Simulation summary

crystal & space group & experimental value & method & magnetization M [μB per atom] \\
\hline
tetragonal SrEuTl₂ & P4/mmm & - & r2SCAN & 0.00 \\
tetragonal Mg₂Hf & I4/mmm & - & r2SCAN & 0.00 \\
tetragonal SrCrFeP₂ & I4̄m2 & - & r2SCAN & 0.00 \\
tetragonal UNiSb₂ & P4/nmm & - & r2SCAN & 0.00 \\
hexagonal NpB₂ & P6/mmm & saturation moment per atom 0.1 μB (AlB2 type, approximate, magnetization) & r2SCAN & 0.96 \\
orthorhombic SrCrN₂ & Cmce & - & r2SCAN & 0.00 \\
orthorhombic CaMnAl₄ & Pmma & - & r2SCAN & 0.41 \\
Zr3Co8Ga & P3m1 & - & r2SCAN & 0.00 \\